Simulation summary

According to rev-vdW-DF2//r2SCAN+rVV10, CO adsorbed on fluorinated α-Al2O3(1-102), with 8.2 terminal F and 8.2 bridging F per nm² (coverage 0.82 per nm², intact) (remark: not checked against measurements; the surface is metastable, as it has a lower form) has an adsorption energy, defined as E(adsorbate/surface) − E(surface) − E(free adsorbate) of -0.16 eV. According to RPBE//rev-vdW-DF2, Ru(chd)(CO)3 adsorbed on Al-terminated RuAl(100) precovered with 1.9 CH3CH(CH2)CH3 per nm² (1.61 nm² cell, chd: 1,3-cyclohexadiene) (remark: the same calculation in rev-vdW-DF2 missed its lab check on clean surfaces) has an energy of adsorption (negative = exothermic) of 0.46 eV and a shift in adsorption energy vs. the clean surface (positive if weaker) of 0.18 eV.